First-principles data

PBEsol gives Cd<sub>2</sub>HgZn<sub>2</sub>Te<sub>5</sub> (R3m, rhombohedral) a V/N of 32 Å³/atom.

LDA predicts that Sc<sub>3</sub>InO<sub>4</sub>Cl<sub>2</sub>Br<sub>2</sub> (Fmm2, orthorhombic) has a V/N of 19 Å³/atom.

r²SCAN predicts that NaTaN<sub>2</sub> (R-3m, rhombohedral) (at 7.5 GPa) has a V/N of 11 Å³/atom.

SevenNet-0 (machine-learned potential) predicts that SrRh2As2 (I4/mmm) has a V/N of 21 Å³/atom.